When a gallium-for-zirconium substitution (Ga_Zr) in rock-salt zirconium(IV) carbide (sublattice concentration 1/16) is calculated with DFT-HSE06, the D(E) averaged from about 0.4 eV below to about 0.4 eV above EF is 0.186 states/eV per atom. We ran PBEsol+D3(BJ) on a mercury-for-gallium substitution (Hg_Ga) (site 1 of 3) in indium gallium aluminum phosphide (In₃Ga₃Al₂P₈) in Pm, No. 6 (sublattice concentration 1/6) and found that its calculated width of the largest electronic gap close to EF is 0.777 eV and its calculated E_LUMO − E_HOMO is 0.000 eV. We ran PBEsol0+SOC on Ga₃In₃As₄Sb₂ in Pmm2, No. 25 and found that its calculated width of the largest electronic gap close to EF is 0.729 eV and its calculated E_LUMO − E_HOMO is 0.729 eV. When intermetallic RhNi₄Al₅(110) surface in P4/mmm, No. 123 (8.2 Å thick film) is calculated with HSE03 (remark: doubtful: it includes the strain energy of another functional's geometry), the surface energy γ is 1.77 J/m^2. We ran PET-MAD-S 1.6 (machine-learned potential) on the (001) surface of HfNb2Sb in Cmcm (7.1 Å film) and found that its surface energy γ is 2.02 J/m^2. We ran HISS on intermetallic MnCo₅Ga₂(100) surface in I4/mmm, No. 139 (8.0 Å thick film) and found that its D(E) averaged from about 0.2 eV below to about 0.2 eV above EF is 0.236 states/eV per atom, its DOS spin polarization near EF is 15.68 % and its maximum spin magnetic moment on a single atom is 4.210 μ_B. When an isolated sheet of tin platinum sulfide (Sn₂PtS₆) in C2/m, No. 12 (1-layer) is calculated with rev-vdW-DF2, the formation energy per atom is -0.43 eV atom⁻¹. We ran HSE12 on intermetallic TaVFe in P4/nbm, No. 125 and found that its cell volume per atom is 14.1 A^3/atom.